DFT results

At the LDA level, ilmenite-type RbNbO3 (stress-free) (remark: not checked against measurements; the perovskite cell is probably only metastable; the ilmenite-type cell's phonons weren't tested) shows an E − E_perovskite of 59.9 meV per formula unit.